With r²SCAN, we obtain for orthorhombic HfSc4P5 (space group #71) a bulk elastic modulus of 112 GPa.
Calculations on tetragonal LaOTeSe2 (space group #129) with r²SCAN yield a bulk elastic modulus of 64 GPa.
Calculations on tetragonal Al4CoY2Ge2 (space group #139) with r²SCAN yield a bulk elastic modulus of 99 GPa.
Calculations on Co3Mn3V2O16 (space group P1) with r²SCAN+U yield a bulk elastic modulus of 137 GPa.
With r²SCAN, we obtain for tetragonal AlHfY (space group #129) a bulk elastic modulus of 71 GPa.
Calculations on monoclinic Pd4Sr3Si2 (space group #12) with r²SCAN yield a bulk elastic modulus of 59 GPa.
Calculations on trigonal IrCo2La6 (space group #162) with r²SCAN+rVV10 yield a bulk elastic modulus of 23 GPa.
Calculations on tetragonal CuPd9Ta2 (space group #123) with r²SCAN yield a bulk elastic modulus of 203 GPa.
Calculations on tetragonal Pt4Pd3Sb (space group #139) with r²SCAN yield a bulk elastic modulus of 210 GPa.
Calculations on tetragonal Al8Fe4Th (space group #139) with r²SCAN yield a bulk elastic modulus of 118 GPa.
With r²SCAN, we obtain for elpasolite BiNaRb2F6 a bulk elastic modulus of 39 GPa.
With r²SCAN+rVV10, we obtain for MgSb2 (space group Immm) a bulk elastic modulus of 57 GPa.
With r²SCAN, we obtain for orthorhombic Cr6TbGe6 (space group #38) a bulk elastic modulus of 83 GPa.
Calculations on monoclinic Bi4Rh7S4 (space group #12) with r²SCAN yield a bulk elastic modulus of 123 GPa.
Calculations on tetragonal Pd8Co (space group #139) with r²SCAN yield a bulk elastic modulus of 182 GPa.
With r²SCAN, we obtain for Nb3C2 (space group Fddd) a bulk elastic modulus of 236 GPa.
Calculations on monoclinic Y6C2PS3 (space group #12) with r²SCAN yield a bulk elastic modulus of 103 GPa.
Calculations on triclinic C12H12CdN12 (space group #2) with r²SCAN+rVV10 yield a bulk elastic modulus of 17 GPa.
Calculations on orthorhombic UPt3Cs2S6 (space group #69) with r²SCAN+rVV10 yield a bulk elastic modulus of 35 GPa.
With r²SCAN, we obtain for monoclinic Al6Ti2Si (space group #12) a bulk elastic modulus of 110 GPa.
With r²SCAN, we obtain for orthorhombic CuHPO3·2H2O (space group #19) a bulk elastic modulus of 52 GPa.
With r²SCAN, we obtain for Ni2GeSi (space group Pmc21) a bulk elastic modulus of 164 GPa.
Calculations on monoclinic InMg2AgS4 (space group #8) with r²SCAN yield a bulk elastic modulus of 55 GPa.
Calculations on triclinic C10H4I2O3 (space group #2) with r²SCAN+rVV10 yield a bulk elastic modulus of 14 GPa.